r²SCAN gives the monoclinic Tm₂OS₂(001) surface (P2₁/c) (top layer S, then S and O) an E_surf of 0.9 J/m^2.

HSE06 gives a complex of a Hf-for-Ge substitution and an Y-for-Ge substitution in alpha-quartz germanium(IV) oxide (P3₁21) (remark: Hf_Ge–Y_Ge(0) is lower with its parts further apart) a defect magnetic moment μ in the q = 0 state of 1 μB.

HSE06 predicts that O on C's site next to Si on C's site in 4H-SiC (P63mc) (remark: shallow levels aren't counted) has a most positive stable charge state of 2 e and a minimum stable charge of 0 e.

r²SCAN with HSE06 band edges gives an O vacancy in rhombohedral Ba₂SrTeO₆ (R3̄) (at the allowed chemical potentials that minimize its formation energy) (remark: further charges may be stable) a formation energy (EF = Eg/2) of 1.67 eV.